First-principles data

Bi1 Mn2 O6 in P3̄1m by r2SCAN+U -> magnitude of the spin polarisation P at the Fermi energy 9 %, lowest energy among non-FM spin configurations, referenced to FM 29 meV per magnetic atom
As2 Co2 Eu1 in I4/mmm by r2SCAN (remark: the magnetic order is undecided) -> magnitude of the spin polarisation P at the Fermi energy 27 %, lowest energy among non-FM spin configurations, referenced to FM 3 meV per magnetic atom